Simulation summary

crystal  space group  system  theory  remark  result
ordered HgSe0.5Te0.5  Pmc21, #26  -  r²SCAN+D3(BJ)  -  calculated band gap 0.0 eV
cobalt zirconium silicide (Co2ZrSi2)  I4/mmm, #139  (100) facet, 5.6 Å film  DFT-PBEsol  -  density of states within about 0.2 eV of the Fermi level 1.049 states/eV per atom
ordered In0.75Ga0.25P  Cm, #8  (010) facet, 4.1 Å film  r²SCAN+rVV10  -  electron affinity 3.6 eV
ordered Al0.5In0.5GaO3  Cm, #8  -  DFT-PBEsol  -  volume 11 Å³/atom
ordered Hf0.5Ti0.5B2  P6/mmm, #191  Ag_Ti, 1 in 4  DFT-PBEsol  -  density of states within about 0.4 eV of the Fermi level 0.166 states/eV per atom
ordered Cd0.5Mg0.5S0.5Se0.5  R3m, #160  (11-20) facet, 6.3 Å film  SevenNet-l3i5+D3(BJ) (machine-learned potential)  -  surface energy 0.6 J/m2
Ga2SeS  -  sheet  DFT (r2SCAN)  -  mean electron mass 0.22 m_e
Sn2GeS2Se4  -  As_Se (site 1 of 4) in a sheet, 12.5% As  PBE+D3(BJ)  doubtful  work function 4.8 eV
Sn2GeSeTe2  P3m1, #156  -  DFT-PBEsol  -  shear modulus (Hill average) 27.96 GPa; Young's modulus (Hill average) 68.94 GPa; elastic constant C11 90.24 GPa; elastic constant C12 22.02 GPa
C15 HfZn2  Fd-3m  Zr substituting for Hf, 1 in 8  DFT (r2SCAN)  -  lattice constant a 7.284 Å; mean distance from the doped site to its 16 nearest neighbours 3.060 Å; change in volume per atom 0.364 %
Sc3GaO6  R3  -  MACE-MPA-0+D3(BJ) (machine-learned potential)  -  energy of mixing from Ga2O3 and Sc2O3 in the R-3 structure 20.14 meV/atom
MoO3  Pm-3m  Nb substituting for Mo, 1 in 8  DFT-PBEsol  -  substitution energy -0.9 eV
Hf3N2O3  Cmcm, #63  C_N, 12.5% C  WC  doubtful  net spin moment of the cell 1 μB; largest spin moment on one atom 0.552 μB
ordered Be2Zn3Se0.5S1.5Te3  Pm, #6  -  DFT-PBEsol  doubtful: it includes the strain energy of another functional's geometry  energy of mixing from Be2Zn3Se2Te3 and Be2Zn3S2Te3 in the Cm structure -3.330 meV/atom
LaRhSi3  I4mm  neutral Rh-on-Si antisite (5-fold site), 25-atom cell, from the pure elements  DFT-PBEsol  doubtful: a label or description may not fit the structure that was computed  defect formation energy -0.2 eV
HfZr2CN2  P3m1, #156  neutral V_Hf, 24-atom cell, from the pure elements  DFT-PBEsol  -  defect formation energy 5.8 eV